Simulation summary

| Crystal | System | Functional | Remark | Result |
|---|---|---|---|---|
| 4H-carborundum | F interstitial adjacent to B substituting for C (F_i–B_C), in its lowest form at each charge | DD-r2SCAN | not checked against measurements | minimum principal component of the elastic dipole tensor for q = 0 (positive = expansive) 12.8 eV; middle principal value of the elastic dipole tensor Pij at q = 0 (positive = expands the crystal) 14.1 eV; largest principal value of the elastic dipole tensor in charge state 0 (positive for lattice expansion) 35.6 eV |
| hydrogen–strontium neutral-atom pair in isolation | lowest electronic state found, head-on collision, by centre-of-mass energy | scalar-relativistic PBE0 | not checked against measurements | minimum interatomic separation R_min in a collision at 1000 eV 0.1773 angstrom; minimum interatomic separation R_min in a collision at 3000 eV 0.0933 angstrom |
| (2×1)-reconstructed Si(100) surface with each dimer atom capped by one H | surface Si atom (bonded to H and 2 Si, and to Al of the adsorbate; 0.2 Å above the adsorbate-free surface's top heavy atom) beside reacted AlHMe2 (inserted into a surface Si-Si bond), coverage 0.85 per nm² | r2SCAN+rVV10 | other products may be lower | Si-H bond distance 1.51 angstrom; r(Si-Si) 2.36 angstrom; silicon–aluminum bond distance to the adsorbate 2.48 angstrom |
| Si solute at the Σ3 (112)[1-10] STGB in fcc Cu | one solute atom per 0.63 nm² | r2SCAN meta-GGA | not checked against measurements | free-surface segregation energy, ΔE_seg^FS, relative to substitutional solute in bulk Cu, with the solute where cleavage leaves it (negative = segregation favored) -0.41 eV |
| Ta2O5 (amorphous) | one He atom, at one cell's lowest site, centred 2.79 Å from the nearest atom of the undisturbed glass, closest contact He to O 2.80 Å, at rest | r2SCAN+rVV10 | a learned potential made the glass | helium partial charge from Bader analysis -0.01 e; greatest distance moved by any atom of the glass 0.02 angstrom; host strain energy 0.00 eV |
| the reaction SiCl3N(C(CH3)(NCH(CH3)2))(CH(CH3)2)* → SiCl2N(C(CH3)(NCH(CH3)2))(CH(CH3)2)* + Cl* on Co/Si-terminated CoSi(100) | - | rev-vdW-DF2 | not checked against measurements; a lower, chelated state may have been missed | reaction energy with each species adsorbed separately -1.84 eV |
| splitting of the Si–N linkage of SiF3-N(SiH3)2 (a molecular model of silicon nitride) by a pair of HF molecules in aqueous media | 3 further explicit waters, etchant at 1 mol/L, its parts already together, associative path | LC-ωPBE-D3(BJ)/SMD//B3LYP-D4 | this method missed its lab check; ωB97M-V's Si-N barriers are far below those from measured etch rates | ΔG‡ at 25 °C (maximum rise in G from the reactants or any prior minimum) 42.6 kJ/mol; decadic logarithm of the Eyring–Polanyi rate per bond in s⁻¹ at 25 °C with the pre-formed etchant complex at 1 mol dm⁻³ 5.3 |
| isolated slab with 6 metal-atom layers built from bulk P21/c Hf0.5Zr0.5O2 in the (010) orientation | Hf and Zr in alternate planes, with 2 NH3 taken up on each face per 27 Å² cell | r2SCAN+rVV10 | not checked against measurements; sensitive to the arrangement of H | average bond length of 2-fold cation-coordinated NH2 at the termination with the higher vacuum level 2.24 angstrom; average Bader charge q(NH2) at sites with 2 nearest-neighbour cations on the face of higher vacuum level -0.60 e; average bond length of NH3 bonded to 1 cation on the surface with the higher vacuum level 2.46 angstrom; ⟨q_Bader⟩ for NH3 coordinated by 1 cation on the higher-E_vac surface 0.05 e; average M–O_2c bond length at the higher-vacuum-level surface 2.03 angstrom; average net Bader charge of O with 2 cation neighbors at the face with the higher E_vac -1.28 e |